Crystal, Space group, Case, Theory, Remark, IP [eV]
Pd2TeSe3, P2_1, "two-dimensional structure, 1 layer", optB88-vdW, doubtful, 5.3